[HSEsol] MgZn2SSe2 [P3m1], (11-20) surface, 6.0 Å film: CBM depth below vacuum = 3.3 eV
[r²SCAN] RbNbCl6 [R-3m], (11-20) surface, 9.6 Å film: CBM depth below vacuum = 5.2 eV
[BEEF-vdW] VCdO3 [Pnma], (100) face, thickness t = 21.4 Å: CBM depth below vacuum = 3.8 eV
[PBEsol+D3(BJ)] KHSe3 [P-1], (100) face, thickness t = 6.3 Å: CBM depth below vacuum = 3.5 eV
[PBEsol] Ba2TeH2 [I4/mmm], (101) face, thickness t = 12.4 Å: CBM depth below vacuum = 1.0 eV
[r²SCAN] germanium monoxide, Al_{Ge} in a sheet, dopant: Al, 6.25% (remark: doubtful): CBM depth below vacuum = 3.1 eV
[HSE06] BeZn3Te4 [I-42m], (100) surface, 8.9 Å film: CBM depth below vacuum = 4.3 eV
[WC] Zn4CdS2Te3 [Cm], (010) face, thickness t = 6.2 Å: CBM depth below vacuum = 3.4 eV
[mBEEF] lead sesquioxide [Pnma], (001) face, thickness t = 8.8 Å: CBM depth below vacuum = 4.2 eV
[HSE06] calcium nitride [C2/m], (100) face, thickness t = 19.4 Å: CBM depth below vacuum = 1.7 eV
[r²SCAN] Be2HgZnTe4 [P3m1], (11-20) surface, 8.3 Å film: CBM depth below vacuum = 3.5 eV
[HSE06] bismuth niobate [Cmc21], (110) face, thickness t = 11.3 Å: CBM depth below vacuum = 3.4 eV
[r²SCAN+rVV10] Ni2Ge3O8 [C2/m], (100) face, thickness t = 9.4 Å: CBM depth below vacuum = 3.7 eV
[PBEsol] CaSr5O6 [C2/m], (010) face, thickness t = 10.8 Å: CBM depth below vacuum = 1.2 eV
[rMS-RPBEl] Fr2Te3 [Cmc21], (110) face, thickness t = 20.8 Å: CBM depth below vacuum = 2.9 eV
[HSE06] perite BiPbO2Cl, (110) face, thickness t = 10.2 Å: CBM depth below vacuum = 2.6 eV
[BEEF-vdW] AlYCO [P63mc], (11-20) face, thickness t = 5.1 Å: CBM depth below vacuum = 3.0 eV
[r²SCAN] yttrium fluoroselenide [P63/mmc], (11-20) face, thickness t = 5.9 Å: CBM depth below vacuum = 3.3 eV
[PBEsol] CrRbSe2 [R3m], (11-20) face, thickness t = 5.7 Å: CBM depth below vacuum = 3.1 eV
[mBEEF] AcZnPO [P4/nmm], (100) surface, 18.3 Å film: CBM depth below vacuum = 2.7 eV
[HISS] Al4GaAsSb4 [R3m], (11-20) face, thickness t = 6.4 Å: CBM depth below vacuum = 4.7 eV
[SG4] SnCdGe2O6 [C2/c], (010) face, thickness t = 10.0 Å: CBM depth below vacuum = 3.9 eV
[vdW-DF3-opt1] HgMgS2, (010) thin film, approximately 9 Å thick, indexed in the unit cell of the ordered structure: CBM depth below vacuum = 4.5 eV
[rVV10] Sb6S3Se2Te4 [Cm], sheet, 2 layers (remark: doubtful): CBM depth below vacuum = 4.7 eV